Crystal, Functional, Remark, Log10 of the forward rate constant in s⁻¹ (200 °C), Log10 of the forward rate constant in s⁻¹ (300 °C), Log10 of the forward rate constant in s⁻¹ (400 °C), "Log10 of the backward rate constant in s⁻¹ (300 °C, per site at unit coverages)"
NH2NH* fragmentation step giving NH2* + NH* on an Rh(111) slab, harmonic transition-state theory on RPBE//rev-vdW-DF2, -, 7.1, 8.3, 9.1, -2.8
cyclo[CH(O)CH2CHCHCHCH]* + * → cyclo[CCHCH2CH(O)CHCH]* + H* over Ru(10-15), harmonic transition-state theory on rev-vdW-DF2, this method missed its lab check on barriers, 6.2, 7.5, 8.4, 6.8
cyclo[C(CH2CH2)CHCHCHCH]* + * → cyclo[C(CHCH2)CHCHCHCH]* + H* over Mo(110), harmonic transition-state theory on rev-vdW-DF2, this method missed its lab check on barriers, 12.7, 12.8, 12.8, 4.0
the reaction Ti(Cp)* → Ti* + (Cp)* on Si-terminated C49-TiSi2(021) (axes a < c < b), harmonic transition-state theory on r²SCAN+rVV10//rev-vdW-DF2, "the same calculation in rev-vdW-DF2 missed its lab check on barriers; no saddle, and the path may rise further", -13.1, -8.6, -5.4, 9.2